Q: What does PBE0-D3(BJ)/SMD//B3LYP-D4 give for the Hf-N bond-breaking reaction in wet etching of an oxidized hafnium nitride surface (modeled as the cluster HfF₃-NHHf(OH)₃) by aqueous H₃PO₄ (3 additional explicit water molecules, 1 M etchant, pathway in which the metal first binds the incoming group) (remark: this method missed its lab check; includes the metal's uptake of water; the metal may hold too few waters; forms with a further bridge, which can be much lower, were left out)?
A: The Gibbs energy of the reactant complex relative to the separated reactants (25 °C) is -167.1 kJ/mol, the Gibbs energy of the first transition state relative to the separated reactants (Hf-O forms, 25 °C) is -147.9 kJ/mol, the Gibbs energy of the intermediate relative to the separated reactants (with the bond whole and a new group other than water on the metal, 25 °C) is -212.4 kJ/mol, the Gibbs energy of the second transition state relative to the separated reactants (Hf-N breaks, 25 °C) is -148.5 kJ/mol and the Gibbs energy of the product complex relative to the separated reactants (25 °C) is -264.1 kJ/mol.

Q: What does DLPNO-CCSD(T)/CBS//B3LYP-D4 plus ωB97M-V/SMD solvation give for the aqueous cleavage of the Si-F bond of Si(OH)3-F by OH⁻ (no further explicit waters, etchant at 1 mol/L, associative path) (remark: this method missed its lab check; with so few waters the separated reactants lie too high, so the etchant seems too reactive)?
A: The Gibbs energy of the reactant complex relative to the separated reactants (25 °C) is -67.4 kJ/mol, the Gibbs energy of the first transition state relative to the separated reactants (Si-O forms and H transfer, 25 °C) is -8.2 kJ/mol, the Gibbs energy of the intermediate relative to the separated reactants (adduct, 25 °C) is -71.0 kJ/mol, the Gibbs energy of the second transition state relative to the separated reactants (Si-F breaks, 25 °C) is -43.0 kJ/mol and the Gibbs energy of the product complex relative to the separated reactants (25 °C) is -58.6 kJ/mol.

Q: What does r²SCAN-D4/SMD//B3LYP-D4 give for acid hydrolysis of the Si–N bond in the silicon nitride cluster model Si(NH₂)₂(OH)-NHSiH₃ by H₃O⁺ in aqueous solution (associative attack at 1 molar etchant, with 4 more water molecules included explicitly) (remark: this method missed its lab check)?
A: The Gibbs energy of the reactant complex relative to the separated reactants (25 °C) is -24.3 kJ/mol, the Gibbs energy of the first transition state relative to the separated reactants (Si-O forms, 25 °C) is -3.0 kJ/mol, the Gibbs energy of the first intermediate relative to the separated reactants (adduct, 25 °C) is -24.7 kJ/mol, the Gibbs energy of the second intermediate relative to the separated reactants (adduct, 25 °C) is -20.7 kJ/mol, the Gibbs energy of the third intermediate relative to the separated reactants (adduct, 25 °C) is -73.6 kJ/mol and the Gibbs energy of the fourth transition state relative to the separated reactants (Si-O forms, 25 °C) is -19.9 kJ/mol.

Task: estimate the PBE0-D3(BJ)/SMD//B3LYP-D4 result for the HF₂⁻-induced splitting of the Si–N bond of the water-solvated silicon nitride cluster SiF₃-N(SiH₃)₂ (1 M etchant, no further explicit water, associative path) (remark: this method missed its lab check; with so few waters the separated reactants lie too high, so the etchant seems too reactive).
Answer: Gibbs energy of the reactant complex relative to the separated reactants (25 °C) 28.2 kJ/mol, Gibbs energy of the first intermediate relative to the separated reactants (adduct, 25 °C) -25.4 kJ/mol, Gibbs energy of the second transition state relative to the separated reactants (Si-F forms and H transfer, 25 °C) 26.1 kJ/mol, Gibbs energy of the second intermediate relative to the separated reactants (adduct, 25 °C) -65.4 kJ/mol, Gibbs energy of the third transition state relative to the separated reactants (Si-N breaks, 25 °C) -57.6 kJ/mol and Gibbs energy of the product complex relative to the separated reactants (25 °C) -72.2 kJ/mol

Task: estimate the ωB97M-V/SMD//B3LYP-D4 result for Zn-O bond cleavage in Zn(OH)(H₂O)₂-OZn(OH)(H₂O)₂ (a cluster model for In, Ga, Zn or Sn oxides such as IGZO or ITO) by aqueous H₃PO₄ (3 additional explicit water molecules, 1 M etchant, pathway in which the metal first binds the incoming group) (remark: this method missed its lab check; includes the metal's uptake of water; the metal may hold too few waters; forms with a further bridge, which can be much lower, were left out).
Answer: Gibbs energy of the reactant complex relative to the separated reactants (25 °C) -69.4 kJ/mol and Gibbs energy of the first transition state relative to the separated reactants (Zn-O forms, 25 °C) -64.4 kJ/mol

Task: estimate the ωB97M-V/C-PCM//B3LYP-D4 result for the aqueous cleavage of the Si-O bond of Si(OH)3-OSi(OH)2F (a cluster model of SiO2) by HF2⁻ (3 further explicit waters, etchant at 1 mol/L, associative path) (remark: this method missed its lab check).
Answer: Gibbs energy of the reactant complex relative to the separated reactants (25 °C) 1.2 kJ/mol, Gibbs energy of the first transition state relative to the separated reactants (Si-F forms, 25 °C) 40.9 kJ/mol, Gibbs energy of the intermediate relative to the separated reactants (adduct, 25 °C) 13.5 kJ/mol, Gibbs energy of the second transition state relative to the separated reactants (Si-O breaks and H transfer, 25 °C) 22.7 kJ/mol and Gibbs energy of the product complex relative to the separated reactants (25 °C) -2.4 kJ/mol

Task: estimate the ωB97M-V/C-PCM//B3LYP-D4 result for the wet-etch step in which H₃PO₄ in water breaks the Ga-N bond of the GaN cluster model GaCl₂(H₂O)-NHGa(OH)₂(H₂O) (3 additional explicit water molecules, 1 M etchant, pathway in which the metal first binds the incoming group) (remark: this method missed its lab check; includes the metal's uptake of water; the metal may hold too few waters; forms with a further bridge, which can be much lower, were left out).
Answer: Gibbs energy of the reactant complex relative to the separated reactants (25 °C) 0.1 kJ/mol, Gibbs energy of the first transition state relative to the separated reactants (Ga-O forms, 25 °C) 9.1 kJ/mol, Gibbs energy of the intermediate relative to the separated reactants (with the bond whole and a new group other than water on the metal, 25 °C) -14.8 kJ/mol, Gibbs energy of the second transition state relative to the separated reactants (Ga-N breaks, 25 °C) 34.8 kJ/mol and Gibbs energy of the product complex relative to the separated reactants (25 °C) -50.7 kJ/mol

Q: What does ωB97M-V/SMD//B3LYP-D4 give for the wet-etch step in which HCl in water breaks the Sn-O bond of the SnO₂ cluster model Sn(OH)₂F-OSn(OH)₃ (extra explicit H2O: 3, etchant: 1 mol/L, preassociated, pathway: metal binds incoming ligand first) (remark: this method missed its lab check; includes the metal's uptake of water; the metal may hold too few waters; forms with a further bridge, which can be much lower, were left out)?
A: The Gibbs energy of the reactant complex relative to the separated reactants (25 °C) is -102.4 kJ/mol, the Gibbs energy of the first transition state relative to the separated reactants (Sn-Cl forms, 25 °C) is -87.2 kJ/mol, the Gibbs energy of the intermediate relative to the separated reactants (with the bond whole and a new group other than water on the metal, 25 °C) is -151.2 kJ/mol, the Gibbs energy of the second transition state relative to the separated reactants (Sn-O breaks, 25 °C) is -101.4 kJ/mol and the Gibbs energy of the product complex relative to the separated reactants (25 °C) is -119.8 kJ/mol.

Task: estimate the ωB97M-V/SMD//B3LYP-D4 result for cleavage of the Si–O bond in Si(CH₃)(OH)₂-OSiH₃, a molecular model of low-k organosilicate glass, by the HF₂⁻ ion in water (associative attack at 1 molar etchant, with 4 more water molecules included explicitly) (remark: this method missed its lab check).
Answer: Gibbs energy of the reactant complex relative to the separated reactants (25 °C) 13.1 kJ/mol, Gibbs energy of the first transition state relative to the separated reactants (Si-F forms, 25 °C) 51.6 kJ/mol, Gibbs energy of the intermediate relative to the separated reactants (adduct, 25 °C) 48.0 kJ/mol, Gibbs energy of the second transition state relative to the separated reactants (Si-O breaks and H transfer, 25 °C) 57.3 kJ/mol and Gibbs energy of the product complex relative to the separated reactants (25 °C) 19.6 kJ/mol

Task: estimate the PBE0-D3(BJ)/SMD//B3LYP-D4 result for the wet-etch step in which HF in water breaks the Mo-O bond of the MoO₃ cluster model MoO₂(OH)-OMoO₂OH (2 additional explicit water molecules, 1 M etchant, pathway in which the metal first binds the incoming group) (remark: this method missed its lab check; includes the metal's uptake of water; the metal may hold too few waters; forms with a further bridge, which can be much lower, were left out).
Answer: Gibbs energy of the reactant complex relative to the separated reactants (25 °C) 20.4 kJ/mol, Gibbs energy of the first transition state relative to the separated reactants (Mo-F forms and H transfer, 25 °C) 31.3 kJ/mol, Gibbs energy of the intermediate relative to the separated reactants (with the bond whole and a new group other than water on the metal, 25 °C) -11.3 kJ/mol, Gibbs energy of the second transition state relative to the separated reactants (Mo-O breaks and H transfer, 25 °C) 34.6 kJ/mol and Gibbs energy of the product complex relative to the separated reactants (25 °C) 15.6 kJ/mol

Q: What does ωB97M-V/SMD//B3LYP-D4 give for the wet-etch step in which H₃PO₄ in water breaks the Mo-O bond of the MoO₃ cluster model MoO₂(OH)-OMoO₂OH (no additional explicit waters, 1 M etchant, path with the incoming group binding the metal first) (remark: this method missed its lab check; includes the metal's uptake of water; the metal may hold too few waters; forms with a further bridge, which can be much lower, were left out)?
A: The Gibbs energy of the reactant complex relative to the separated reactants (25 °C) is 3.7 kJ/mol, the Gibbs energy of the first transition state relative to the separated reactants (Mo-O forms, 25 °C) is 9.2 kJ/mol, the Gibbs energy of the first intermediate relative to the separated reactants (with the bond whole and a new group other than water on the metal, 25 °C) is -7.0 kJ/mol, the Gibbs energy of the second transition state relative to the separated reactants (H transfer, 25 °C) is 26.5 kJ/mol, the Gibbs energy of the second intermediate relative to the separated reactants (with the bond whole and a new group other than water on the metal, 25 °C) is 20.9 kJ/mol and the Gibbs energy of the third transition state relative to the separated reactants (Mo-O breaks, 25 °C) is 28.8 kJ/mol.

Q: What does PBE0-D3(BJ)/SMD//B3LYP-D4 give for aqueous HF₂⁻ attack on the Si-H bond of Si(SiH₃)₂(OH)-H, a cluster model of silicon, in the presence of NH₄⁺ (with 3 extra water molecules treated explicitly, 1 mol L⁻¹ preassembled etchant, via an associative pathway) (remark: this method missed its lab check)?
A: The Gibbs energy of the reactant complex relative to the separated reactants (25 °C) is 20.8 kJ/mol, the Gibbs energy of the first transition state relative to the separated reactants (Si-F forms and 2 H transfers, 25 °C) is 60.9 kJ/mol, the Gibbs energy of the intermediate relative to the separated reactants (adduct, 25 °C) is 40.5 kJ/mol, the Gibbs energy of the second transition state relative to the separated reactants (Si-H breaks and H transfer, 25 °C) is 61.4 kJ/mol and the Gibbs energy of the product complex relative to the separated reactants (25 °C) is -53.4 kJ/mol.